Calculations on WIrO5 (#38) with SevenNet-l3i5 (machine-learned potential) yield a cell volume per atom of 13.5 Å3/atom.
With PW91, we obtain for γ-TiAl (P4/mmm) a cell volume per atom of 16.4 Å3/atom.